Computed values

Within r2SCAN meta-GGA, monoclinic Cu$_{2}$O$_{7}$Sr$_{4}$ (P2$_{1}$/c, monoclinic) (for T = 600 K) is found to have a lattice thermal conductivity of 2.1 W/(m K), an isotopically pure lattice thermal conductivity of 2.1 W/(m K), a lattice thermal conductivity in 100 nm grains of 1.8 W/(m K), a lattice thermal diffusivity of 0.74 mm²/s, an isochoric heat capacity of 2.85 MJ/(m³ K) and a heat capacity weighted anharmonic linewidth percent of frequency of 6.5.
Within r2SCAN with spin–orbit coupling, electrons in the conduction band of triclinic F$_{17}$La$_{5}$Sr (P1, triclinic) (remark: The electrons are so heavy that they may hop rather than move in bands, which the calculation assumes) is found to have a Seebeck coefficient at 900 K (doping 1e+18 per cm³) of -911 μV/K, a Seebeck coefficient at 900 K (doping 1e+19 per cm³) of -712 μV/K, a Seebeck coefficient at 900 K (doping 1e+20 per cm³) of -514 μV/K and a Seebeck coefficient at 900 K (doping 1e+21 per cm³) of -315 μV/K.
hexagonal CaNb$_{4}$O$_{11}$ (P6$_{3}$22, hexagonal) was studied in r2SCAN meta-GGA (remark: signs depend on the cell's orientation), where its Pockels coefficient (r41) equals -2.15 pm/V.
monoclinic K$_{3}$LuO$_{8}$P$_{2}$ (P2$_{1}$/m, monoclinic) was studied in r2SCAN meta-GGA, where its strongest infrared line equals 1003 cm-1, its strongest infrared line's intensity equals 1649 km/mol, its total infrared intensity equals 8671 km/mol and its highest polar longitudinal frequency equals 1159 cm-1.
C3H5LiO2 (P21/c) was studied in r2SCAN+rVV10 (remark: without LO-TO splitting), where its top optical phonon equals 3113 cm-1.
Bi2OSe2 (Cmc21) was studied in r2SCAN with spin–orbit coupling (remark: The undoped crystal's own electrons and holes change the coefficient by 10 μV/K or more up to 10¹⁸ per cm³ at 600 K and up to 10¹⁹ at 900 K, and the second set's often at heavier doping and lower temperature too. Those values, of which some even have their sign reversed, hang on the gap, and on giving electrons and holes the same relaxation time. r2SCAN usually makes a gap too narrow. HSE06 gives these bands a gap of 0.79 eV), where its undoped Seebeck coefficient with scattering by density of states (300 K) equals -924 μV/K, its undoped Seebeck coefficient with scattering by density of states (600 K) equals -492 μV/K and its undoped Seebeck coefficient with scattering by density of states (900 K) equals -335 μV/K.
tetragonal NTa (I4$_{1}$md, tetragonal) was studied in r2SCAN meta-GGA, where its elastic constant (C11) equals 783 GPa, its elastic constant (C12) equals 167 GPa, its elastic constant (C13) equals 157 GPa, its elastic constant (C33) equals 709 GPa, its elastic constant (C44) equals 249 GPa and its elastic constant (C66) equals 263 GPa.
Holes in α-Bi2O2(SeO3) (Aem2) was studied in HSE06 with spin–orbit coupling, where its Seebeck coefficient at 600 K (doping 1e+18 per cm³) equals 677 μV/K, its Seebeck coefficient at 600 K (doping 1e+19 per cm³) equals 479 μV/K, its Seebeck coefficient at 600 K (doping 1e+20 per cm³) equals 281 μV/K and its Seebeck coefficient at 600 K (doping 1e+21 per cm³) equals 92 μV/K.